With r²SCAN+rVV10//rev-vdW-DF2, we obtain for the reaction Al(Me-amd)(CH3)* → Al(CH3)* + Me-amd* on Ru(0001) (Me-amd: N,N'-dimethylacetamidinate) (remark: the same calculation in rev-vdW-DF2 missed its lab check) an intrinsic activation energy of the surface step, from the adsorbed reactant of 0.42 eV.

Calculations on the reaction CCC(C)O* → CCO* + C2* on Mo(321) with rev-vdW-DF2 (remark: this method missed its lab check) yield an intrinsic activation energy of the surface step, from the adsorbed reactant of 0.25 eV.